Calculated properties

Within DFT (PBEsol), K₂SeSO₈ in #1 is found to have a cell volume per atom of 16.7 Å^3/atom.